We ran TASK on C_i near the a-Al2O3/a-InGaZn4O7 interface (located 1.8 Å inside the amorphous InGaZn4O7 layer from interface 1, coordinated by 3 O at charge +4 and by 1 O + 2 Zn at charge 0) (remark: one site in one model; the glass itself may hold the carrier; not converged with the cell's size; its depth differs with its charge; the same calculation in HSE06 missed its lab check) and found that its +4/+2 CTL referenced to the VBM of amorphous InGaZn4O7 is 1.37 eV.

We ran HSE06 hybrid DFT on Zn substituting for Hf near the a-HfO2/a-InGaZn4O7 interface (1.1 Å from interface 2 in a-HfO2, coordinated by 6 O) (remark: one site in one model; involves a charge at which the stack's own anions bond to each other; not converged with the cell's size; this method missed its lab check) and found that its 0/-2 CTL referenced to the VBM of amorphous InGaZn4O7 is 1.36 eV, its conduction band minimum of amorphous InGaZn4O7 minus the (0/-2) charge transition level is 1.11 eV, its 0/-2 CTL referenced to the VBM of amorphous HfO2 is 1.35 eV and its conduction band minimum of amorphous HfO2 minus the (0/-2) charge transition level is 4.20 eV.